Simulation summary

compound	symmetry	case	functional	remark	axial ¹⁸³W hyperfine coupling b (A∥ = a + 2b) [MHz]
m-HfO2	-	interstitial tungsten, charge -3, spin 1/2, about C1 symmetry, nucleus: W with 4 O at 2.09 to 2.23 Å and 6 Hf at 2.57 to 2.75 Å, part of the defect and with the most spin	DD-PBE0 on HSE06 geometries	transition-metal guests' couplings missed their lab check; this charge is never the stable one; the orbital term is left out, and may be large; the isotropic part lacks core polarization	24.1
ZnGaInO4	No. 10	complex of a tungsten dopant on an indium site and a missing indium atom, Ga and Zn ordered in rows, charge +1, spin 1/2, on the In site with 6 O at a mean 2.19 Å and the In site with 6 O at a mean 2.19 Å, about C1 symmetry, nucleus: W with 6 O at 1.80 to 2.17 Å, part of the defect, 5.23 Å from the atom with the most spin	PBEsol on HSE06 geometries	transition-metal guests' couplings missed their lab check; the isotropic part lacks core polarization	0.02